First-principles data

Crystal & Space group & Case & Theory & Remark & ²⁷Al C$_Q$ [MHz] & Voronoi spin population of the atom [electrons] \\
\hline
sapphire (aluminum(III) oxide) & - & Zn on the Al site next to C on the Al site, charge +3, spin 3/2, about C3 symmetry, nucleus: Al with 6 O at 1.81 to 1.98 Å, 1.94 Å from the atom with the most spin, mean of 3 alike & DD-PBE0 on HSE06 geometries & a state with opposed spins is lower; the ground state is unsure & 7.32 & -0.006 \\
ordered Hf$_{0.5}$Zr$_{0.5}$O$_2$ & Pc, no. 7 & Sc on the Hf site next to Al on the Hf site, polar orthorhombic phase, Hf and Zr in alternate (001) planes, charge -1, spin 1/2, about C1 symmetry, nucleus: Al with 6 O at 1.91 to 2.01 Å, part of the defect, 1.91 Å from the atom with the most spin & DD-PBE0 on HSE06 geometries & this charge is never the stable one & -3.85 & -0.009 \\
wurtzite aluminium nitride & P6$_3$mc, no. 186 & vanadium on the Al site, charge -1, spin 3/2, about C1 symmetry, nucleus: Al with 4 N at 1.83 to 1.91 Å, 3.12 Å from the atom with the most spin & PBEsol on HSE06 geometries & - & -4.57 & 0.026 \\
A-lanthanum sesquioxide & - & F on the O site next to Al on the La site, charge 0, spin 1/2, on the O site with 6 La at a mean 2.73 Å, about C1 symmetry, nucleus: Al with 4 O at 1.79 to 1.81 Å, part of the defect, 3.95 Å from the atom with the most spin & PBEsol on HSE06 geometries & the cell is far too small for this state & 7.87 & 0.004 \\